Simulation summary

According to r²SCAN+rVV10, the reaction Ge-S + H2 → Ge-H + H-S of one molecule with one Ge-S bond in a-GeS2 (one bond selected for low ETS, r = 2.25 Å, CN(attacked Ge) = 4 S, CN(leaving S) = 2 Ge, θ(Ge–S–Ge) = 104°) (remark: barely checked against measurements; a learned potential made the glass; other bonds change too; probably about 0.2 eV too low, to judge by coupled cluster on molecules; the highest of 2 saddles; includes a lasting rearrangement of the glass; a higher saddle may lie on the way) has a transition-state energy (relative to the free gas and the empty glass) of 0.64 eV.
At the r²SCAN+rVV10 level, the reaction Al-O + HCl → Al-Cl + H-O of one molecule with one Al-O bond in amorphous Al2SiO5 (lowest found in a search over such bonds) (remark: barely checked against measurements; a learned potential made the glass; probably about 0.2 eV too low, to judge by coupled cluster on molecules; the search is unsure in glasses with a metal; the molecule may have easier ways to react) shows a transition-state energy (relative to the free gas and the empty glass) of -0.30 eV.
At the HSE06-D3(BJ)//r²SCAN+rVV10 level, the ligand transfer F* + Al(C2H5)3 → C2H5* + AlF(C2H5)2, which hands C2H5 to a top In atom (originally bonded to 3 O and 3 F) on fluorinated (111)-oriented slab of bixbyite In2O3 with 3.4 × 10¹⁴ fluorine atoms per cm² (lateral cell area of 1.78 nm²) (remark: r2SCAN+rVV10 missed its lab check on barriers; a higher saddle may lie on the way; a lower path may exist; the barrier may be largely the molecule's release from another site) shows a transition-state energy (relative to the separated reactants) of -0.70 eV and a reverse barrier (from the adsorbed products) of 2.19 eV.
According to r²SCAN+rVV10, the reaction Si-OH + HBr → Si-Br + H2O of one molecule with one Si-OH bond in non-crystalline SiO2 with 1 mol of OH per 6 mol of Si (simulation cell Si36O75H6) (at a 1.61 Å scissile bond chosen as representative, where the attacked silicon has 4 O ligands and the leaving oxygen binds 1 H and 1 Si at 125° to the bond) (remark: barely checked against measurements; the glass is a bond-switching model; probably about 0.2 eV too low, to judge by coupled cluster on molecules; a higher saddle may lie on the way) has a transition-state energy (relative to the free gas and the empty glass) of 1.05 eV and an activation barrier (from the molecule's lowest state beside the bond) of 1.41 eV.
At the HSE06-D3(BJ)//r²SCAN+rVV10 with a ωB97M-V cluster correction level, the etch step (*O)3SiF + Cl(g) → (*O)2SiClF + *O• (Cl• breaking the Si-O back bond, from the Si side) on a-SiO2 surface, F surface density 4.1 nm⁻² (Si site with initial d(Si–F) = 1.56 Å and d(Si–O) = 1.61, 1.62, 1.63 Å, 1.45 nm² supercell) (remark: r2SCAN+rVV10 missed its lab check on barriers; one patch of a glass that a learned potential made; one site of one small amorphous model; semilocal DFT tends to lower or remove radicals' barriers; the surface is metastable, as it has a lower form; without the halogen atom's spin-orbit coupling) shows a transition-state energy (relative to the separated reactants) of 1.13 eV.
At the rev-vdW-DF2 on r²SCAN+rVV10 geometries level, the reaction Si-O + H2 → Si-H + H-O of one molecule with one Si-O bond in a-ZrSiO4 (for cleavage of one 1.67 Å bond chosen for its low final-state energy, with attack on Si bound to 4 O and the leaving O bridging 1 Si and 2 Zr at 98° and 105° to the cleaved bond) (remark: barely checked against measurements; a learned potential made the glass; probably about 0.2 eV too low, to judge by coupled cluster on molecules; the search is unsure in glasses with a metal) shows a transition-state energy (relative to the free gas and the empty glass) of 1.70 eV and an activation barrier (from the molecule's lowest state beside the bond) of 1.73 eV.
According to rev-vdW-DF2 on r²SCAN+rVV10 geometries, the reaction Si-N + CH3OH → Si-OCH3 + H-N of one molecule with one Si-N bond in amorphous SiOCN with 11% H (modelled as Si40O40N18C10H14) (at one 1.75 Å bond picked for a low product, with the attacked Si bonded to 2 O and 2 N, and the leaving N to 3 Si at angles of 125° and 126° to the bond) (remark: barely checked against measurements; the glass is a bond-switching model; probably about 0.2 eV too low, to judge by coupled cluster on molecules) has a transition-state energy (relative to the free gas and the empty glass) of 0.83 eV and an activation barrier (from the molecule's lowest state beside the bond) of 1.59 eV.
According to RPBE//r²SCAN+rVV10, the ligand transfer O* + BF3 → O-BF2* + F*, which hands F to a top Zn atom (originally bonded to 3 O) on unmodified (10-10) surface of B4-type (wurtzite) ZnO (lateral cell area of 1.34 nm²) (remark: not checked against measurements; a higher saddle may lie on the way; the saddle covers only a later part of the step) has a transition-state energy (relative to the separated reactants) of -0.54 eV.
According to PBE0-D3(BJ) on r²SCAN+rVV10 geometries, the reaction Se-Se + CH3OH → Se-OCH3 + H-Se of one molecule with one Se-Se bond in a-GeSe2 (single bond picked as typical, 2.35 Å, attacked Se with Se/Ge neighbour counts 1/1, leaving Se with Se/Ge counts 1/1, angle 97° to the bond) (remark: barely checked against measurements; a learned potential made the glass; probably about 0.2 eV too low, to judge by coupled cluster on molecules; includes a lasting rearrangement of the glass) has a transition-state energy (relative to the free gas and the empty glass) of 2.11 eV.
According to PBE0-D3(BJ) on r²SCAN+rVV10 geometries, the reaction Si-O + HF → Si-F + H-O of one molecule with one Si-O bond in a-Na2Si2O5 (one typical bond, r = 1.64 Å, θ(Si–O–Si) = 130°, nearest neighbors of attacked Si: 4 O, of leaving O: 2 Si) (remark: barely checked against measurements; a learned potential made the glass; other bonds change too; probably about 0.2 eV too low, to judge by coupled cluster on molecules; the search is unsure in glasses with a metal; the highest of 2 saddles) has a transition-state energy (relative to the free gas and the empty glass) of 0.89 eV.
At the r²SCAN+rVV10 level, the reaction Si-H* + Co(iPr-amd)2 → Si-Co(iPr-amd)* + HiPr-amd (ligand exchange on a hydrogen-ended surface; iPr-amd = N,N'-diisopropylacetamidinato) on Si(100)-(2×1), with one H on each dimer atom (1.18 nm² cell) (remark: not checked against measurements; a structure isn't fully relaxed; crowded by its periodic images) shows a transition-state energy (relative to the separated reactants) of -0.19 eV.
According to r²SCAN+rVV10, the reaction Si-O + HBr → Si-Br + H-O of one molecule with one Si-O bond in amorphous SiO_x network with stoichiometry x = 1.75 (represented by Si40O70) (lowest value found among bonds of this type) (remark: barely checked against measurements; the glass is a bond-switching model; probably about 0.2 eV too low, to judge by coupled cluster on molecules) has a transition-state energy (relative to the free gas and the empty glass) of 0.30 eV.